Relaxed structures from a DFT study of SiF3N(CH3)2 adsorbed on Co/Si-terminated CoSi2(110)

They can include metastable forms and reference structures, such as a clean host or a free molecule. Learned potentials proposed many of the starting structures, and made any amorphous part.

A slab (C2Co30F3H6NSi61), relaxed in rev-vdW-DF2 with the first 54 atoms held:
103
Lattice="11.3475 0 0 -3.7825 10.6985 0 0 0 25" pbc="T T F"
Co 0 0 6
Si 6.935 0.446 6
Si 9.456 1.337 6
Co 5.043 1.783 6
Si 0.63 2.229 6
Si 3.152 3.12 6
Co -1.261 3.566 6
Si 5.674 4.012 6
Si 8.195 4.904 6
Co 3.783 5.349 6
Si -0.63 5.795 6
Si 1.891 6.687 6
Co -2.522 7.132 6
Si 4.413 7.578 6
Si 6.935 8.47 6
Co 2.522 8.915 6
Si -1.891 9.361 6
Si 0.63 10.253 6
Si 1.261 0.446 7.891
Co 8.195 0.892 7.891
Si 3.783 1.337 7.891
Si 6.304 2.229 7.891
Co 1.891 2.675 7.891
Si 8.826 3.12 7.891
Si 0 4.012 7.891
Co 6.935 4.458 7.891
Si 2.522 4.904 7.891
Si 5.043 5.795 7.891
Co 0.63 6.241 7.891
Si 7.565 6.687 7.891
Si -1.261 7.578 7.891
Co 5.674 8.024 7.891
Si 1.261 8.47 7.891
Si 3.782 9.361 7.891
Co -0.63 9.807 7.891
Si 6.304 10.253 7.891
Co 0 0 9.783
Si 6.935 0.446 9.783
Si 9.456 1.337 9.783
Co 5.043 1.783 9.783
Si 0.63 2.229 9.783
Si 3.152 3.12 9.783
Co -1.261 3.566 9.783
Si 5.674 4.012 9.783
Si 8.195 4.904 9.783
Co 3.783 5.349 9.783
Si -0.63 5.795 9.783
Si 1.891 6.687 9.783
Co -2.522 7.132 9.783
Si 4.413 7.578 9.783
Si 6.935 8.47 9.783
Co 2.522 8.915 9.783
Si -1.891 9.361 9.783
Si 0.63 10.253 9.783
Co 8.207 0.911 11.641
Co 1.872 2.685 11.609
Co 0.62 6.218 11.61
Co -0.632 9.807 11.614
Si 1.256 0.447 11.689
Si 3.773 1.344 11.686
Si 6.293 2.209 11.69
Co 6.96 4.443 11.692
Si 2.523 4.903 11.691
Si 5.043 5.787 11.681
Si 7.576 6.693 11.686
Si -1.26 7.58 11.686
Co 5.672 8.028 11.684
Si 1.259 8.457 11.687
Si 3.767 9.379 11.688
Si 6.314 10.265 11.69
Si 8.886 3.123 11.764
Si -0.042 3.994 11.78
Si 6.932 0.448 13.542
Si 9.428 1.314 13.532
Si 0.725 2.241 13.545
Si 5.587 3.982 13.481
Si 8.27 4.925 13.476
Si 4.334 7.554 13.485
Si 7.013 8.502 13.496
Co 0.004 0.032 13.559
Co 5.026 1.762 13.553
Si 3.097 3.087 13.573
Co 3.763 5.341 13.551
Si -0.554 5.84 13.553
Si 1.833 6.676 13.566
Co -2.493 7.134 13.553
Co 2.498 8.924 13.551
Si -1.851 9.394 13.559
Si 0.565 10.228 13.551
Co -1.239 3.555 13.808
N -1.036 3.468 16.147
H 1.066 3.743 16.083
H -0.097 1.561 16.159
H 0.141 5.252 16.258
H 9.49 1.508 16.416
F 7.564 3.484 16.393
C 0.196 4.202 16.573
F 8.839 5.762 16.57
C 10.407 2.065 16.654
Si 8.894 4.207 16.849
H 10.574 2.057 17.744
H 0.326 4.146 17.668
F 8.958 4.051 18.432

A slab (C2Co30F3H6NSi61), relaxed in rev-vdW-DF2 with the first 54 atoms held:
103
Lattice="11.3475 0 0 -3.7825 10.6985 0 0 0 25" pbc="T T F"
Co 0 0 6
Si 6.935 0.446 6
Si 9.456 1.337 6
Co 5.043 1.783 6
Si 0.63 2.229 6
Si 3.152 3.12 6
Co -1.261 3.566 6
Si 5.674 4.012 6
Si 8.195 4.904 6
Co 3.783 5.349 6
Si -0.63 5.795 6
Si 1.891 6.687 6
Co -2.522 7.132 6
Si 4.413 7.578 6
Si 6.935 8.47 6
Co 2.522 8.915 6
Si -1.891 9.361 6
Si 0.63 10.253 6
Si 1.261 0.446 7.891
Co 8.195 0.892 7.891
Si 3.783 1.337 7.891
Si 6.304 2.229 7.891
Co 1.891 2.675 7.891
Si 8.826 3.12 7.891
Si 0 4.012 7.891
Co 6.935 4.458 7.891
Si 2.522 4.904 7.891
Si 5.043 5.795 7.891
Co 0.63 6.241 7.891
Si 7.565 6.687 7.891
Si -1.261 7.578 7.891
Co 5.674 8.024 7.891
Si 1.261 8.47 7.891
Si 3.782 9.361 7.891
Co -0.63 9.807 7.891
Si 6.304 10.253 7.891
Co 0 0 9.783
Si 6.935 0.446 9.783
Si 9.456 1.337 9.783
Co 5.043 1.783 9.783
Si 0.63 2.229 9.783
Si 3.152 3.12 9.783
Co -1.261 3.566 9.783
Si 5.674 4.012 9.783
Si 8.195 4.904 9.783
Co 3.783 5.349 9.783
Si -0.63 5.795 9.783
Si 1.891 6.687 9.783
Co -2.522 7.132 9.783
Si 4.413 7.578 9.783
Si 6.935 8.47 9.783
Co 2.522 8.915 9.783
Si -1.891 9.361 9.783
Si 0.63 10.253 9.783
Co 8.177 0.902 11.609
Co 6.924 4.435 11.61
Co 5.672 8.024 11.614
Co -0.618 9.826 11.641
Si 1.249 0.426 11.691
Co 1.917 2.659 11.692
Si 8.827 3.12 11.691
Si 0 4.004 11.681
Si 2.532 4.91 11.686
Si 5.044 5.796 11.686
Co 0.628 6.245 11.684
Si 7.563 6.674 11.687
Si -1.277 7.596 11.688
Si 1.27 8.482 11.69
Si 3.778 9.363 11.689
Si 6.295 10.259 11.686
Si 3.843 1.34 11.764
Si 6.262 2.211 11.78
Si 7.03 0.459 13.545
Si 0.543 2.198 13.481
Si 3.227 3.141 13.477
Si -0.71 5.771 13.486
Si 1.97 6.719 13.496
Si -1.893 9.363 13.542
Si 0.603 10.229 13.532
Si 9.401 1.304 13.573
Co 10.067 3.558 13.551
Si 5.75 4.056 13.553
Si 8.137 4.893 13.566
Co 3.81 5.351 13.553
Co 8.802 7.141 13.551
Si 4.454 7.611 13.559
Si 6.868 8.445 13.551
Co 2.526 8.947 13.559
Co 7.547 10.677 13.552
Co 5.065 1.771 13.807
N 5.271 1.68 16.149
H 7.368 1.994 16.077
H 2.462 10.489 16.16
H 6.416 3.485 16.267
F 2.524 1.65 16.387
H 0.702 10.404 16.413
C 6.491 2.434 16.574
F 3.759 3.948 16.577
C 5.391 0.278 16.654
Si 3.84 2.393 16.851
H 5.557 0.271 17.744
H 6.627 2.374 17.668
F 3.903 2.233 18.433

A slab (C2Co30F3H6NSi61), relaxed in rev-vdW-DF2 with the first 54 atoms held:
103
Lattice="11.3475 0 0 -3.7825 10.6985 0 0 0 25" pbc="T T F"
Co 0 0 6
Si 6.935 0.446 6
Si 9.456 1.337 6
Co 5.043 1.783 6
Si 0.63 2.229 6
Si 3.152 3.12 6
Co -1.261 3.566 6
Si 5.674 4.012 6
Si 8.195 4.904 6
Co 3.783 5.349 6
Si -0.63 5.795 6
Si 1.891 6.687 6
Co -2.522 7.132 6
Si 4.413 7.578 6
Si 6.935 8.47 6
Co 2.522 8.915 6
Si -1.891 9.361 6
Si 0.63 10.253 6
Si 1.261 0.446 7.891
Co 8.195 0.892 7.891
Si 3.783 1.337 7.891
Si 6.304 2.229 7.891
Co 1.891 2.675 7.891
Si 8.826 3.12 7.891
Si 0 4.012 7.891
Co 6.935 4.458 7.891
Si 2.522 4.904 7.891
Si 5.043 5.795 7.891
Co 0.63 6.241 7.891
Si 7.565 6.687 7.891
Si -1.261 7.578 7.891
Co 5.674 8.024 7.891
Si 1.261 8.47 7.891
Si 3.782 9.361 7.891
Co -0.63 9.807 7.891
Si 6.304 10.253 7.891
Co 0 0 9.783
Si 6.935 0.446 9.783
Si 9.456 1.337 9.783
Co 5.043 1.783 9.783
Si 0.63 2.229 9.783
Si 3.152 3.12 9.783
Co -1.261 3.566 9.783
Si 5.674 4.012 9.783
Si 8.195 4.904 9.783
Co 3.783 5.349 9.783
Si -0.63 5.795 9.783
Si 1.891 6.687 9.783
Co -2.522 7.132 9.783
Si 4.413 7.578 9.783
Si 6.935 8.47 9.783
Co 2.522 8.915 9.783
Si -1.891 9.361 9.783
Si 0.63 10.253 9.783
Co 1.89 2.676 11.617
Co 0.635 6.265 11.608
Co 5.652 8.032 11.638
Co -0.603 9.792 11.608
Si 1.276 0.434 11.686
Co 8.184 0.864 11.689
Si 3.782 1.335 11.686
Si 6.292 2.228 11.685
Si 8.834 3.111 11.681
Si 0.002 4.029 11.683
Co 6.936 4.46 11.684
Si 2.52 4.908 11.688
Si 5.026 5.8 11.691
Si 7.563 6.708 11.688
Si -1.27 7.578 11.696
Si 6.327 10.245 11.693
Si 1.31 8.483 11.782
Si 3.734 9.327 11.765
Si 6.867 0.419 13.479
Si 9.547 1.362 13.484
Co -1.236 3.575 13.544
Si 5.59 3.992 13.495
Si 8.274 4.935 13.485
Si 1.805 6.637 13.545
Si 4.453 7.582 13.537
Si 6.922 8.462 13.546
Co 5.021 1.767 13.551
Si 0.683 2.235 13.553
Si 3.106 3.12 13.552
Co 3.755 5.373 13.557
Si -0.582 5.829 13.572
Co -2.521 7.159 13.56
Si -1.814 9.388 13.566
Si 0.549 10.236 13.557
Co -3.748 10.682 13.554
Co 2.519 8.891 13.808
H 0.557 7.678 16.084
H 2.783 6.597 16.163
N 2.419 8.692 16.152
H 0.419 9.441 16.279
H 4.238 7.591 16.409
F 4.628 10.327 16.378
F 6.039 0.714 16.581
C 0.993 8.556 16.581
C 3.171 7.502 16.655
Si 3.133 10.123 16.85
H 3.048 7.397 17.745
H 0.925 8.423 17.675
F 3.188 9.959 18.432

A slab (C2Co30F3H6NSi61), relaxed in rev-vdW-DF2 with the first 54 atoms held:
103
Lattice="11.3475 0 0 -3.7825 10.6985 0 0 0 25" pbc="T T F"
Co 0 0 6
Si 6.935 0.446 6
Si 9.456 1.337 6
Co 5.043 1.783 6
Si 0.63 2.229 6
Si 3.152 3.12 6
Co -1.261 3.566 6
Si 5.674 4.012 6
Si 8.195 4.904 6
Co 3.783 5.349 6
Si -0.63 5.795 6
Si 1.891 6.687 6
Co -2.522 7.132 6
Si 4.413 7.578 6
Si 6.935 8.47 6
Co 2.522 8.915 6
Si -1.891 9.361 6
Si 0.63 10.253 6
Si 1.261 0.446 7.891
Co 8.195 0.892 7.891
Si 3.783 1.337 7.891
Si 6.304 2.229 7.891
Co 1.891 2.675 7.891
Si 8.826 3.12 7.891
Si 0 4.012 7.891
Co 6.935 4.458 7.891
Si 2.522 4.904 7.891
Si 5.043 5.795 7.891
Co 0.63 6.241 7.891
Si 7.565 6.687 7.891
Si -1.261 7.578 7.891
Co 5.674 8.024 7.891
Si 1.261 8.47 7.891
Si 3.782 9.361 7.891
Co -0.63 9.807 7.891
Si 6.304 10.253 7.891
Co 0 0 9.783
Si 6.935 0.446 9.783
Si 9.456 1.337 9.783
Co 5.043 1.783 9.783
Si 0.63 2.229 9.783
Si 3.152 3.12 9.783
Co -1.261 3.566 9.783
Si 5.674 4.012 9.783
Si 8.195 4.904 9.783
Co 3.783 5.349 9.783
Si -0.63 5.795 9.783
Si 1.891 6.687 9.783
Co -2.522 7.132 9.783
Si 4.413 7.578 9.783
Si 6.935 8.47 9.783
Co 2.522 8.915 9.783
Si -1.891 9.361 9.783
Si 0.63 10.253 9.783
Co 1.896 2.698 11.608
Co 6.913 4.466 11.638
Co 0.657 6.226 11.608
Co -0.631 9.808 11.617
Si 1.263 0.463 11.683
Co 8.196 0.893 11.684
Si 3.781 1.342 11.688
Si 6.287 2.233 11.691
Si 8.824 3.141 11.688
Si -0.009 4.011 11.696
Si 7.588 6.679 11.692
Si -1.246 7.567 11.687
Co 5.663 7.997 11.689
Si 1.26 8.467 11.686
Si 3.77 9.36 11.686
Si 6.313 10.243 11.681
Si 2.57 4.917 11.781
Si 4.995 5.761 11.764
Co 0.025 0.009 13.544
Si 6.85 0.425 13.495
Si 9.535 1.368 13.485
Si 3.067 3.071 13.545
Si 5.714 4.016 13.536
Si 8.184 4.896 13.546
Si 4.345 7.552 13.478
Si 7.025 8.495 13.484
Co 5.017 1.807 13.558
Si 0.679 2.262 13.571
Co -1.26 3.591 13.559
Si -0.556 5.821 13.565
Si 1.809 6.669 13.558
Co -2.488 7.117 13.553
Co 2.499 8.898 13.552
Si -1.838 9.368 13.553
Si 0.584 10.252 13.552
Co 3.78 5.326 13.806
H 1.836 4.083 16.084
H 4.077 3.035 16.163
N 3.682 5.125 16.156
H 1.67 5.843 16.282
H 5.518 4.051 16.408
F 5.868 6.787 16.387
C 2.258 4.966 16.584
F 3.483 7.842 16.582
C 4.452 3.945 16.655
Si 4.374 6.565 16.856
H 4.332 3.835 17.746
H 2.19 4.83 17.677
F 4.428 6.402 18.438

A slab (C2Co30F3H6NSi61), relaxed in rev-vdW-DF2 with the first 54 atoms held:
103
Lattice="11.3475 0 0 -3.7825 10.6985 0 0 0 25" pbc="T T F"
Co 0 0 6
Si 6.935 0.446 6
Si 9.456 1.337 6
Co 5.043 1.783 6
Si 0.63 2.229 6
Si 3.152 3.12 6
Co -1.261 3.566 6
Si 5.674 4.012 6
Si 8.195 4.904 6
Co 3.783 5.349 6
Si -0.63 5.795 6
Si 1.891 6.687 6
Co -2.522 7.132 6
Si 4.413 7.578 6
Si 6.935 8.47 6
Co 2.522 8.915 6
Si -1.891 9.361 6
Si 0.63 10.253 6
Si 1.261 0.446 7.891
Co 8.195 0.892 7.891
Si 3.783 1.337 7.891
Si 6.304 2.229 7.891
Co 1.891 2.675 7.891
Si 8.826 3.12 7.891
Si 0 4.012 7.891
Co 6.935 4.458 7.891
Si 2.522 4.904 7.891
Si 5.043 5.795 7.891
Co 0.63 6.241 7.891
Si 7.565 6.687 7.891
Si -1.261 7.578 7.891
Co 5.674 8.024 7.891
Si 1.261 8.47 7.891
Si 3.782 9.361 7.891
Co -0.63 9.807 7.891
Si 6.304 10.253 7.891
Co 0 0 9.783
Si 6.935 0.446 9.783
Si 9.456 1.337 9.783
Co 5.043 1.783 9.783
Si 0.63 2.229 9.783
Si 3.152 3.12 9.783
Co -1.261 3.566 9.783
Si 5.674 4.012 9.783
Si 8.195 4.904 9.783
Co 3.783 5.349 9.783
Si -0.63 5.795 9.783
Si 1.891 6.687 9.783
Co -2.522 7.132 9.783
Si 4.413 7.578 9.783
Si 6.935 8.47 9.783
Co 2.522 8.915 9.783
Si -1.891 9.361 9.783
Si 0.63 10.253 9.783
Co 8.194 0.891 11.615
Co 6.931 4.459 11.608
Co 5.672 8.022 11.609
Si 1.247 0.444 11.691
Si 3.797 1.343 11.694
Si 6.302 2.23 11.695
Co 1.894 2.678 11.678
Si 8.826 3.12 11.693
Si -0.014 4.01 11.693
Si 2.541 4.912 11.704
Si 5.036 5.793 11.706
Co 0.633 6.24 11.67
Si 7.566 6.688 11.696
Si -1.273 7.571 11.694
Si 1.277 8.471 11.695
Si 3.78 9.361 11.696
Co -0.63 9.807 11.684
Si 6.304 10.252 11.693
Si 0.571 2.211 13.503
Si 3.208 3.134 13.504
Si 8.136 4.878 13.548
Si -0.673 5.782 13.516
Si 1.928 6.701 13.516
Si -1.958 9.34 13.5
Si 0.699 10.276 13.5
Si 6.994 0.468 13.563
Si 9.397 1.319 13.561
Co 5.065 1.795 13.57
Co 10.067 3.563 13.563
Si 5.743 4.036 13.56
Co 3.801 5.359 13.588
Co 8.808 7.122 13.569
Si 4.479 7.607 13.554
Si 6.873 8.447 13.559
Co 2.543 8.917 13.57
Co 7.543 10.693 13.563
H 8.205 6.674 16.291
H 7.66 4.229 16.543
F 3.919 5.281 16.503
F 4.572 7.736 17.027
H 7.115 7.866 17.044
N 6.478 5.856 17.191
C 7.535 6.858 17.156
H 6.128 3.77 17.318
C 6.961 4.487 17.357
Si 4.851 6.218 17.401
H 8.15 6.828 18.074
H 7.487 4.36 18.32
F 4.297 5.995 18.878
